Simulation summary

Si: the Si(001) surface with 4 O added, structure 0f8189 by r2SCAN -> energy from the start -2.29 eV
SiC: 4H-SiC with 1 C, 2 N and 1 P added, and 3 Si removed, structure fa2999 by PBEsol -> energy from the start -13.69 eV